Computed values

LDA predicts that In substituting for Hg in Cu2HgSiSTe3 in Cm (1 in 4) has a substitution energy of 0.08 eV.